Simulation summary

gas-phase reaction HfCpCl3 + cyclo[OSiH2OSiH2OSiH2OSiH2] → Hf(OSiH2OSiH2OSiH2OSiH2Cl)CpCl2, second reactant: a molecular model of a siloxane ring of four Si; surface modeled: silica by PW6B95-D3(BJ)//ωB97X-D3(BJ) (remark: not checked against measurements) => enthalpy of reaction at 298 K -6.2 kJ mol⁻¹
SiO$_2$ in a low-density amorphous state, one Ne atom, lowest-energy solute site in one amorphous cell, centred 3.08 Å from the nearest atom of the solute-free host, minimum solute–host separation r(Ne–O) = 3.08 Å by r2SCAN on r2SCAN+rVV10 geometries (remark: not checked against measurements; the glass is a bond-switching model) => incorporation energy relative to the isolated gas species (negative if bound) -0.06 eV